Simulation summary

the transition state of the gas-phase insertion Ti(N(CH3)2)2Cl2 + SiF2 → Ti(N(CH3)2)2(SiClF2)Cl, singlet path; ωB97X-D3(BJ); magnitude of the imaginary vibrational frequency: 137 cm-1; Hirshfeld fragment charge (first reactant): 0.09 e
amorphous phase of In-Ga-Zn-O with 2:1:1 cation stoichiometry, O atom (bonded to 3 In and 1 Zn; 3.54 Å from the defect) at an O vacancy (charge 0; the missing O was bonded to 2 In, 1 Ga and 1 Zn; nearest metals Ga at 2.2 Å, Zn at 2.2 Å, In at 2.3 Å, In at 2.6 Å and In at 3.0 Å); r²SCAN (remark: not checked against measurements; a learned potential made the glass; includes a lasting rearrangement of the glass; with the core hole its sign may differ); ΔEB(O 1s, initial state) with respect to the pristine-film O average: -0.41 eV; O 1s binding energy shift without final-state effects, relative to the same atom in the absence of the defect: -0.35 eV
HZO (Pc, monoclinic), Mg_Hf-Ta_Hf associate, polar orthorhombic phase, Hf and Zr in alternate (001) planes, charge 0, spin 1/2, about C1 symmetry, nucleus: Zr with 7 O at 2.02 to 2.28 Å, 2.28 Å from the atom with the most spin; PBEsol on HSE06 geometries; ⁹¹Zr quadrupole coupling constant CQ: -30.4 MHz; spin density integrated over the atom's Voronoi cell: -0.009 electrons
m-zirconia, Sr_Zr-V_O associate, charge +1, spin 1/2, on the O site with 3 Zr at a mean 2.09 Å, about C1 symmetry, nucleus: O with 4 Zr at 2.17 to 2.27 Å, 2.82 Å from the atom with the most spin; HSE (remark: this charge is never the stable one); oxygen-17 hyperfine interaction tensor eigenvalue closest to zero: -0.64 MHz; principal component of A(¹⁷O) with the second-largest magnitude: -0.67 MHz; largest-magnitude principal value of the ¹⁷O hyperfine tensor: -11.3 MHz; core-polarization contribution to the ¹⁷O isotropic hyperfine coupling constant: 2.76 MHz
4H-SiC (P63mc), Si on C's site next to interstitial O, in its lowest form at each charge; r²SCAN (remark: not checked against measurements); minimum eigenvalue of the elastic dipole tensor P(q = -2), electron chemical potential at the VBM (positive for a defect that expands the host): 29.9 eV; second-largest principal value of the elastic dipole tensor Pij at q = -2 with the Fermi level at the valence band edge (positive sign for expansion): 30.3 eV; maximum principal elastic dipole, charge -2, EF − E_VBM = 0 (positive for expansion): 45.0 eV
bixbyite indium oxide, point defect Ag_In, charge -1, spin 1/2, on the In site with 6 O at a mean 2.19 Å, about C2 symmetry, nucleus: O with 3 In at 2.13 to 2.18 Å and 1 Ag at 2.29 Å, 2.29 Å from the atom with the most spin, mean of 2 alike; r²SCAN on HSE06 geometries (remark: in a test radical the isotropic part was over 25% off the all-electron value); ¹⁷O A_iso: -38.9 MHz; electron–nuclear dipolar coupling constant T for ¹⁷O (A∥ = A_iso + 2T): -17.8 MHz
cubic Y2O3 (Ia-3), interstitial Ti, in the lowest form on its migration path; r²SCAN (remark: depends on the cell's size; not checked against measurements); minimum eigenvalue of the elastic dipole tensor P(q = +4), electron chemical potential at the VBM (positive for a defect that expands the host): 19.6 eV; second-largest principal value of the elastic dipole tensor Pij at q = +4 with the Fermi level at the valence band edge (positive sign for expansion): 19.6 eV; maximum principal elastic dipole, charge +4, EF − E_VBM = 0 (positive for expansion): 21.4 eV
amorphous oxide of In and Zn in the atomic ratio 1:3, Zn atom (bonded to 4 O; 3.54 Å from the defect) at an O vacancy holding one H (charge -1; as H on metal; the missing O was bonded to 1 In and 3 Zn; nearest metals Zn at 1.3 Å, In at 2.0 Å, Zn at 2.1 Å, Zn at 2.3 Å and Zn at 3.1 Å); r²SCAN (remark: not checked against measurements; a learned potential made the glass; it may ionize in a larger cell; metals trap two of the electrons, and in HSE06 such forms are almost never as stable as charge +1; without the cell's charged background, about 0.2 eV higher per unit of positive charge; with the core hole its sign may differ); ΔEB(Zn 1s, initial state) with respect to the pristine-film Zn average: -0.10 eV; Zn 1s binding energy shift without final-state effects, relative to the same atom in the absence of the defect: 0.04 eV
gas-phase ligand exchange MoH2(EtCp)2 + SiH2Cl2 → MoH(EtCp)2Cl + SiH3Cl; r²SCAN-D4//ωB97X-D3(BJ) (remark: not checked against measurements); H(products) − H(reactants) at 298 K: 28.2 kJ/mol
an O vacancy with 2 N in place of 2 O beside it near the interface of amorphous SiO2 on β-Ga2O3(-201), 1.0 Å into the β-Ga2O3 from interface 1; r²SCAN (remark: one site in one model; one charge is only metastable; the defect moves or rebonds away from this site; includes a wider rearrangement of the stack; the same calculation in HSE06 missed its lab check); (0/-1) trap energy level above the β-Ga2O3 valence band (ET − EV): 4.69 eV; (0/-2) trap energy level above the β-Ga2O3 valence band (ET − EV): 3.94 eV
aluminum fluoride, struck F lattice atom, α-AlF3 lattice, atom bound to 2 Al, 176-atom simulation cell, 0 K, knock-on along [0.76 0.24 -1 0.91], 28° from the nearest bond direction, trajectory line passing 0.7 Å from the F atom 5.0 Å in front, single simulation with 46.9 eV given to the recoil; HSE06 on r²SCAN geometries (remark: not checked against measurements); excess potential energy ΔE_pot over the pristine lattice at the trajectory's highest-energy snapshot: 30.75 eV
hexagonal lanthanum oxide (P-3m1, trigonal), Al_La-Y_La associate, charge -1, spin 1/2, about Cs symmetry, nucleus: Y with 7 O at 2.20 to 2.99 Å and 1 Al at 3.19 Å, part of the defect and with the most spin; HSE (remark: the isotropic part lacks core polarization); ⁸⁹Y hyperfine A-tensor eigenvalue of smallest magnitude: -6.71 MHz; ⁸⁹Y principal hyperfine coupling constant (intermediate in magnitude): -7.51 MHz; largest-magnitude principal value of the ⁸⁹Y hyperfine tensor: -10.5 MHz
α-Ga2O3 (R-3c) with F on 2.08% of the O sites (1.3×10²¹ cm⁻³), periodic array of neutral dopants, at the undoped r2SCAN lattice, no spin-orbit coupling; r²SCAN (remark: the same calculation in HSE06 missed its lab check); EF − EV: 4.724 eV; electron conductivity effective mass: 0.440 m₀; unscreened plasma energy ħω_p: 2.02 eV
zirconium disilicide (Cmcm, orthorhombic), Rh impurity, Δμi ≤ 0 and vacancy E_f ≥ 0 as the only bounds on the rich limits, no limits from other compounds; PBEsol on r²SCAN geometries (remark: the same calculation in r2SCAN missed its lab check); equilibrium activation energy Q for diffusion via Si vacancies in the Zr-rich limit, measured from its lowest-energy site: 1.76 eV; equilibrium activation energy Q for diffusion via Si vacancies in the Si-rich limit, measured from its lowest-energy site: 3.79 eV
nickel disilicide (Fm-3m, cubic), point defect Zn_Ni, Δμi ≤ 0 and vacancy E_f ≥ 0 as the only bounds on the rich limits, no limits from other compounds; optB86b-vdW on r²SCAN geometries (remark: not checked against measurements); solution energy of Zn under Ni-rich conditions, relative to bulk Zn: 2.96 eV; solution energy of Zn under Si-rich conditions, relative to bulk Zn: 1.98 eV
amorphous phase of In-Ga-Zn-O with 5:1:3 cation stoichiometry, O atom (neighbours Zn at 1.95 Å (which has 3 O), In at 2.10 Å (5 O), In at 2.28 Å (6 O), In at 2.32 Å (5 O); 2.02 Å from the defect) at an O vacancy holding one H (charge +1; as H on metal; the missing O was bonded to 2 In and 2 Zn; nearest metals Zn at 1.9 Å, Zn at 2.0 Å, In at 2.2 Å, In at 2.4 Å and Ga at 3.3 Å); HSE06 on r²SCAN geometries (remark: such values missed their lab check; a learned potential made the glass); ¹⁷O C_Q: -2.93 MHz; asymmetry parameter η of the electric field gradient tensor: 0.04